Q: What does r2SCAN+rVV10 give for Sn0.44Zn0.3Si0.14In0.12O1.64 glass (remark: a learned potential made the glass)?
A: The harmonic heat capacity (500 K) is 0.503 J/(g K) and the harmonic heat capacity (600 K) is 0.521 J/(g K).

Task: estimate the r2SCAN+rVV10 result for Ge0.17Sb0.35Se0.48 glass (remark: a learned potential made the glass).
Answer: harmonic heat capacity (500 K) 0.265 J/(g K) and harmonic heat capacity (600 K) 0.266 J/(g K)

Task: estimate the r2SCAN+rVV10 result for Ta0.5Ti0.3Nb0.2O2.35 glass (remark: a learned potential made the glass).
Answer: harmonic heat capacity (100 K) 0.159 J/(g K), harmonic heat capacity (150 K) 0.238 J/(g K), harmonic heat capacity (200 K) 0.300 J/(g K), harmonic heat capacity (250 K) 0.347 J/(g K), harmonic heat capacity (300 K) 0.382 J/(g K) and harmonic heat capacity (400 K) 0.428 J/(g K)

Q: What does DFT (r2SCAN) give for glassy Zr0.667Fe0.166Ni0.166 (remark: a learned potential made the glass)?
A: The harmonic heat capacity (100 K) is 0.223 J/(g K), the harmonic heat capacity (150 K) is 0.266 J/(g K), the harmonic heat capacity (200 K) is 0.284 J/(g K), the harmonic heat capacity (250 K) is 0.294 J/(g K), the harmonic heat capacity (300 K) is 0.299 J/(g K) and the harmonic heat capacity (400 K) is 0.305 J/(g K).

Task: estimate the r2SCAN+rVV10 result for Hf0.35Ti0.34Sc0.31O1.845 glass (remark: a learned potential made the glass).
Answer: harmonic heat capacity (500 K) 0.517 J/(g K) and harmonic heat capacity (600 K) 0.535 J/(g K)

Q: What does r2SCAN+rVV10 give for amorphous Sn71Ga16Mg13 oxide (remark: a learned potential made the glass)?
A: The harmonic heat capacity (100 K) is 0.165 J/(g K), the harmonic heat capacity (150 K) is 0.252 J/(g K), the harmonic heat capacity (200 K) is 0.320 J/(g K), the harmonic heat capacity (250 K) is 0.372 J/(g K), the harmonic heat capacity (300 K) is 0.410 J/(g K) and the harmonic heat capacity (400 K) is 0.458 J/(g K).

Task: estimate the r2SCAN+rVV10 result for amorphous Hf59Zr41 oxynitride with 39% N (remark: a learned potential made the glass).
Answer: harmonic heat capacity (100 K) 0.125 J/(g K), harmonic heat capacity (150 K) 0.187 J/(g K), harmonic heat capacity (200 K) 0.236 J/(g K), harmonic heat capacity (250 K) 0.273 J/(g K), harmonic heat capacity (300 K) 0.300 J/(g K) and harmonic heat capacity (400 K) 0.334 J/(g K)

Q: What does DFT (r2SCAN) give for glassy Co0.85Hf0.15 (remark: a learned potential made the glass)?
A: The harmonic heat capacity (500 K) is 0.316 J/(g K) and the harmonic heat capacity (600 K) is 0.318 J/(g K).

Q: What does r2SCAN+rVV10 give for In0.3Zn0.29Sn0.27Ge0.14O1.56 glass (remark: a learned potential made the glass)?
A: The harmonic heat capacity (100 K) is 0.183 J/(g K), the harmonic heat capacity (150 K) is 0.265 J/(g K), the harmonic heat capacity (200 K) is 0.327 J/(g K), the harmonic heat capacity (250 K) is 0.374 J/(g K), the harmonic heat capacity (300 K) is 0.407 J/(g K) and the harmonic heat capacity (400 K) is 0.451 J/(g K).

Q: What does r2SCAN+rVV10 give for amorphous Al38La31Hf24Zr7 oxide (remark: a learned potential made the glass)?
A: The harmonic heat capacity (100 K) is 0.157 J/(g K), the harmonic heat capacity (150 K) is 0.236 J/(g K), the harmonic heat capacity (200 K) is 0.299 J/(g K), the harmonic heat capacity (250 K) is 0.347 J/(g K), the harmonic heat capacity (300 K) is 0.382 J/(g K) and the harmonic heat capacity (400 K) is 0.428 J/(g K).

Task: estimate the r2SCAN+rVV10 result for Sb0.38S0.62 glass (remark: a learned potential made the glass).
Answer: harmonic heat capacity (100 K) 0.230 J/(g K), harmonic heat capacity (150 K) 0.288 J/(g K), harmonic heat capacity (200 K) 0.320 J/(g K), harmonic heat capacity (250 K) 0.338 J/(g K), harmonic heat capacity (300 K) 0.349 J/(g K) and harmonic heat capacity (400 K) 0.360 J/(g K)

Task: estimate the r2SCAN+rVV10 result for amorphous Si46H27C14N13 at 2.032 g/cm³ (remark: a learned potential made the glass).
Answer: harmonic heat capacity (500 K) 1.10 J/(g K) and harmonic heat capacity (600 K) 1.18 J/(g K)

Q: What does r2SCAN+rVV10 give for Ta0.84Hf0.16O2.42 glass (remark: a learned potential made the glass)?
A: The harmonic heat capacity (100 K) is 0.125 J/(g K), the harmonic heat capacity (150 K) is 0.183 J/(g K), the harmonic heat capacity (200 K) is 0.228 J/(g K), the harmonic heat capacity (250 K) is 0.262 J/(g K), the harmonic heat capacity (300 K) is 0.288 J/(g K) and the harmonic heat capacity (400 K) is 0.322 J/(g K).

Task: estimate the r2SCAN+rVV10 result for amorphous Sn53Ga25In22 oxide (remark: a learned potential made the glass).
Answer: harmonic heat capacity (500 K) 0.460 J/(g K) and harmonic heat capacity (600 K) 0.475 J/(g K)

Task: estimate the r2SCAN+rVV10 result for Sb0.52Te0.48 glass (remark: a learned potential made the glass).
Answer: harmonic heat capacity (500 K) 0.199 J/(g K) and harmonic heat capacity (600 K) 0.199 J/(g K)

Q: What does r2SCAN+rVV10 give for C-H glass (46 at.% H, balance C, ρ = 1.783 g/cm³) (remark: a learned potential made the glass)?
A: The harmonic heat capacity (500 K) is 1.75 J/(g K) and the harmonic heat capacity (600 K) is 2.02 J/(g K).